{"formula": "hexagonal lanthanum chloride", "case": "-2.4% (0001) biaxial strain, out-of-plane dimension fixed", "xc": "DFT (PBE)", "mean NN distance [angstrom]": 2.932, "shortest Cl nearest-neighbour distance [angstrom]": 2.932, "longest Cl–X distance (X = first-shell neighbor) [angstrom]": 3.421}
{"formula": "monoclinic Fe2GeS2Se", "sg": "Pc", "case": "uniaxial ε_[001] = -2.4%, ε⊥ = 0", "xc": "DFT (PBEsol)", "mean NN distance [angstrom]": 2.201, "shortest S nearest-neighbour distance [angstrom]": 2.112, "longest S–X distance (X = first-shell neighbor) [angstrom]": 2.353}
{"formula": "Yb2Ti2O7", "sg": "Fd-3m", "case": "+4.5% biaxial strain in the (001) plane, other dimensions held", "xc": "DFT (PBEsol)", "mean NN distance [angstrom]": 2.052, "shortest Ti nearest-neighbour distance [angstrom]": 1.984, "longest Ti–X distance (X = first-shell neighbor) [angstrom]": 2.007}
{"formula": "rhombohedral In5NAs4", "sg": "R3m", "case": "+4.5% shear deformation between [0001] and [1-100]", "xc": "r2SCAN meta-GGA", "mean NN distance [angstrom]": 2.491, "shortest In nearest-neighbour distance [angstrom]": 2.163, "longest In–X distance (X = first-shell neighbor) [angstrom]": 2.643}
{"formula": "trigonal WMoSSe3", "sg": "P3m1", "case": "+3% shear deformation between [1-100] and [11-20]", "xc": "rev-vdW-DF2", "mean NN distance [angstrom]": 2.490, "shortest S nearest-neighbour distance [angstrom]": 2.418, "longest S–X distance (X = first-shell neighbor) [angstrom]": 2.441}
{"formula": "monoclinic PtPd3Ge2Si2", "sg": "Pm", "case": "+2.25% shear deformation between [100] and [010]", "xc": "DFT (PBEsol)", "mean NN distance [angstrom]": 2.447, "shortest Ge nearest-neighbour distance [angstrom]": 2.471, "longest Ge–X distance (X = first-shell neighbor) [angstrom]": 2.916}
{"formula": "trigonal Lu2ScIn9", "sg": "P-3m1", "case": "-2.4% (11-20) biaxial strain, out-of-plane dimension fixed", "xc": "DFT (PBE)", "mean NN distance [angstrom]": 3.161, "shortest In nearest-neighbour distance [angstrom]": 3.149, "longest In–X distance (X = first-shell neighbor) [angstrom]": 3.262}
{"formula": "hexagonal LuZn3PAs2", "sg": "P-6m2", "case": "uniaxial ε_[0001] = +1%, ε⊥ = 0", "xc": "DFT-LDA", "mean NN distance [angstrom]": 2.368, "shortest Lu nearest-neighbour distance [angstrom]": 2.497, "longest Lu–X distance (X = first-shell neighbor) [angstrom]": 2.497}
{"formula": "rhombohedral IrNi3Si8", "sg": "R-3m", "case": "+2.4% (0001) biaxial strain, out-of-plane dimension fixed", "xc": "DFT (PBE)", "mean NN distance [angstrom]": 2.393, "shortest Ir nearest-neighbour distance [angstrom]": 2.468, "longest Ir–X distance (X = first-shell neighbor) [angstrom]": 2.479}
{"formula": "tetragonal tantalum pentoxide (Ta2O5)", "sg": "I4/mmm", "xc": "DFT (PBEsol)", "remark": "doubtful", "mean NN distance [angstrom]": 1.909, "minimum Ta–neighbor distance d_min [angstrom]": 1.887}
{"formula": "rhombohedral perovskite lanthanum gallate", "case": "+1.5% (0001) biaxial strain, out-of-plane dimension fixed", "xc": "DFT (PBEsol)", "mean NN distance [angstrom]": 2.082, "shortest La nearest-neighbour distance [angstrom]": 2.413, "longest La–X distance (X = first-shell neighbor) [angstrom]": 2.413}
{"formula": "TaWSe4", "sg": "C2/m", "case": "+3% uniaxial strain along [001], other dimensions held", "xc": "PBE+D3(BJ)", "mean NN distance [angstrom]": 2.561, "shortest Ta nearest-neighbour distance [angstrom]": 2.577, "longest Ta–X distance (X = first-shell neighbor) [angstrom]": 2.613}
{"formula": "orthorhombic Mn2SSe", "sg": "C222", "case": "+3.38% shear deformation between [001] and [100]", "xc": "DFT (PBE)", "mean NN distance [angstrom]": 2.409, "shortest Mn nearest-neighbour distance [angstrom]": 2.377, "longest Mn–X distance (X = first-shell neighbor) [angstrom]": 2.511}
{"formula": "ScTaO4", "sg": "P-4m2", "case": "on the lattice of LuTaO4", "xc": "DFT (PBE)", "mean NN distance [angstrom]": 2.035, "average distance from the Sc site to its 4 nearest neighbors [angstrom]": 2.078}
{"formula": "rhombohedral LuYCu6", "sg": "R-3m", "case": "lattice fixed to that of LuYAg6", "xc": "DFT (PBEsol)", "mean NN distance [angstrom]": 2.789, "mean radius of the first coordination shell around the copper site [angstrom]": 3.002}
{"formula": "rhombohedral Y5Al2N7", "sg": "R-3m", "case": "lattice fixed to that of Sc5Al2N7", "xc": "DFT (PBE)", "mean NN distance [angstrom]": 2.188, "average distance from the Y site to its 6 nearest neighbors [angstrom]": 2.260}